| Crystal | Space group | Functional | DOS near E_F (about ±0.2 eV) [states/eV per atom] | Spin polarization ratio near the Fermi energy [%] | Maximum spin magnetic moment on a single atom [Bohr magnetons] |
|---|---|---|---|---|---|
| tetragonal TiGaCu₂S₄ | #82 | PBEsol | 0.358 | 90.78 | 0.754 |